Computed values

Task: estimate the rev-vdW-DF2//r²SCAN+rVV10 result for the reaction APTES → C9H22NO3Si* + H* (by N-H scission, opening one of the surface's Si-O bonds; APTES = (3-aminopropyl)triethoxysilane) on methylated a-SiO2 slab modeling SiOCH, bearing 2.8 Si-CH3 groups and 1.4 OH groups per nm² (surface cell area 1.45 nm²) (remark: r2SCAN+rVV10 missed its lab check on barriers; one patch of a glass that a learned potential made; the slab may have a lower form).
Answer: Ea from the adsorbed state 1.35 eV and apparent activation energy relative to the separated reactants 0.05 eV

Q: What does r²SCAN+rVV10 give for the reaction SiH3(g) + Cl* → SiH3Cl(g) (abstraction by a radical) at a surface Si atom on chlorine-terminated Si(110) surface (1.25 nm² supercell) (remark: this method missed its lab check on barriers; a barrierless path may exist; includes the strain of a crowded layer)?
A: The activation barrier from the adsorbed state is 0.07 eV, the TS energy vs. separated reactants is -0.09 eV, the reverse reaction barrier relative to the adsorbed product state is 1.24 eV and the overall barrier height, largest energy difference between any state and a later, higher one, counting desorption is 0.30 eV.